Computed values

Q: What does ωB97X-D3(BJ) give for gaseous MoOCl(NEtMe)⁺ (doublet, cation of: chloro(ethylmethylamido)oxomolybdenum)?
A: The Hirshfeld spin population on the Cl atom is 0.02 and the Hirshfeld spin population on the ethylmethylamido ligand is -0.08.

Task: estimate the rev-vdW-DF2 result for WCl6 adsorbed on the clean Ru(0001) surface (undissociated, 0.99 molecules/nm²) (remark: at best metastable, as a reacted form is lower in r2SCAN+rVV10).
Answer: shortest bond from adsorbate Cl to surface Ru 2.37 Å

Task: estimate the rev-vdW-DF2 result for AlH on Al/Co-terminated CoAl(110).
Answer: shortest bond from adsorbate Al to surface Co 2.37 Å, shortest bond from adsorbate Al to surface Al 2.77 Å and Al-H bond length within the adsorbate 1.59 Å

Task: estimate the ωB97X-D3(BJ) result for gaseous 4-MeOC6H4NH2 (name: 4-methoxyaniline).
Answer: zero-point energy 4.112 eV

Q: What does HSE06-D3(BJ)//r2SCAN+rVV10 give for the reaction O-H* + Ru(tmm)(CO)3 → O-Ru(CO)3(tmm·H)* (Ru(tmm)(CO)3 = tricarbonyl(trimethylenemethane)ruthenium) at a full inhibitor layer of acetic acid (bound by AcOH + OH* → C2H3O2* + H2O; 5.4 per nm²) on amorphous Al2O3 with 7.2 OH per nm² (1.11 nm² cell) (remark: not checked against measurements; a surface atom is drawn up, over an unknown barrier; from a constrained structure, not a true saddle; one patch of a glass that a learned potential made; the reference layer relaxed to a lower form; the slab has a lower form)?
A: The transition-state energy (relative to the separated reactants) is 3.76 eV, the activation barrier (from the adsorbed state) is 4.27 eV and the shift of the transition-state energy by the inhibitor (inhibited less uninhibited surface, each at its best site) is 3.10 eV.

Q: What does r2SCAN+rVV10 give for Gd/Nb co-substituted HfO2 (monoclinic, P21/c) with cation fractions of 3.12% and 3.12%, respectively (fully relaxed Hf30GdNbO64 supercell, one special quasi-random structure)?
A: The mean Bader charge of Gd is 2.19 e, the mean Bader charge of Hf is 2.72 e, the mean Bader charge of Nb is 2.88 e and the mean Bader charge of O is -1.36 e.

Q: What does LAK on r2SCAN geometries give for a Ga atom (bonded to 5 O; 3.54 Å from the defect) at interstitial H (charge -1; as H on metal; nearest metals In at 2.0 Å, Ga at 2.1 Å, In at 2.2 Å, Ga at 2.6 Å and Ga at 3.0 Å) in amorphous In-Ga-Zn oxide (In:Ga:Zn = 2:2:1) (remark: such values missed their lab check; a learned potential made the glass; usually not the lowest form at this charge)?
A: The quadrupole coupling C_Q of ⁷¹Ga is -10.7 MHz.

Task: estimate the r2SCAN + T-matrix and Boltzmann transport result for the B_As defect in zinc-blende indium arsenide (-2 charge state, 1 × 10²⁰ defects per cm³, excluding phonon scattering by free carriers) (remark: this method missed its lab check on dopants that give free carriers; the defect's scattering is probably a little low; the host's gap nearly or wholly closes in this functional).
Answer: reduction of the lattice thermal conductivity at 300 K 26 % and added thermal resistivity at 300 K 14 m K/kW

Q: What does RPBE//rev-vdW-DF2 give for the reaction Ir(MeCp)* + H* → Ir* + MeCpH* on Ir(111) (MeCpH: 1-methylcyclopentadiene) (remark: the saddle is only one stage's, and another may be higher; a much lower path may exist; DFT didn't follow the whole path)?
A: The activation barrier from the separately adsorbed reactants is 2.47 eV.

Task: estimate the LAK ΔSCF on r2SCAN geometries result for an O atom (neighbours Ga at 1.89 Å (which has 5 O), In at 2.14 Å (6 O), In at 2.21 Å (6 O), In at 2.37 Å (5 O)) in amorphous InGaZnO_x (In/Ga/Zn molar ratio 3/1/2) (defect-free, melt-quenched sample 7) (remark: not checked against measurements; a learned potential made the glass).
Answer: core-level O 1s binding-energy shift (relative to its element's mean in the defect-free film) -0.22 eV

Task: estimate the r2SCAN result for H substituting for O in an orthorhombic Hf0.5Zr0.5O2 stack between TiN(111) electrodes with 5.6 nm⁻² excess O (at interface 2, 1.2 Å away from the last atomic plane of the electrode, bonded to 3×Ti and 1×Zr, 6.3×10¹³ cm⁻²) (remark: one site in one model; another form of the defect shifts it differently; the oxide holds a little charge at the Fermi level; only its sign was checked against measurements).
Answer: shift of the electron barrier (positive if the effective work function rises) -0.03 eV

Q: What does r2SCAN+rVV10 give for SiH3(NiPr2) adsorbed on bare bixbyite Y2O3(111) (coverage 0.52 per nm², intact)?
A: The deformation energy of the surface is 0.49 eV, the deformation energy of the adsorbate is 2.14 eV, the interaction energy of the deformed adsorbate and surface is -4.42 eV and the nonlocal dispersion term of the adsorption energy is -0.63 eV.